Q: What does PBEsol give for FrSeO2F (space group #11)?
A: The incompressibility is 10 GPa.

Task: estimate the PBEsol result for the ZnCaP(110) surface (space group #12) (3.7 Å film).
Answer: surface energy per unit area 1.0 J m-2

Task: estimate the r²SCAN result for a neutral gallium vacancy (site 2 of 3) in Ga3Sr2 (space group #63) (50-atom cell).
Answer: near-Fermi-level density of states (DOS, window half-width ≈ 0.4 eV) 0.528 states/eV per atom

Q: What does r²SCAN give for a bismuth-on-germanium substitution (site 2 of 8) in Ge2Si (space group #1) (1 in 16) (remark: doubtful)?
A: The substitution energy E_sub is 1.6 eV.

Task: estimate the r²SCAN result for Cd5Mg2Te7 (space group #160).
Answer: calculated widest band gap in the vicinity of the Fermi level 1.501 eV and calculated E_LUMO − E_HOMO 1.501 eV

Task: estimate the r²SCAN result for a ruthenium-on-cobalt substitution in PtCoGe2 (space group #11) (1 in 8).
Answer: near-Fermi-level density of states (DOS, window half-width ≈ 0.4 eV) 0.298 states/eV per atom

Task: estimate the PET-OMat-S (machine-learned potential) result for a copper-on-magnesium substitution in Ga3Pd2RhMg3 (space group #189) (1 in 9).
Answer: substitution energy E_sub 0.8 eV

Task: estimate the PBEsol result for In3AuZr4 (space group #123) (remark: without LO-TO splitting).
Answer: ω_max(Γ) 194 cm^-1

Task: estimate the r²SCAN result for the FeSnMgF6(100) surface (space group #5) (10.5 Å film).
Answer: net magnetization 0.4 μB per atom

Q: What does r²SCAN give for Al2AgMgSr (space group #44)?
A: The E_form is -0.2 eV/atom.

Task: estimate the HSE06 result for Sc substituting for In in Mg2AgInTe4 (space group I-42m) (1 in 5) (remark: doubtful: it includes the strain energy of another functional's geometry).
Answer: substitution energy E_sub -1.7 eV

Task: estimate the HISS+SOC result for CdSbO2Cl (space group P21/m).
Answer: electron band mass 0.63 m_e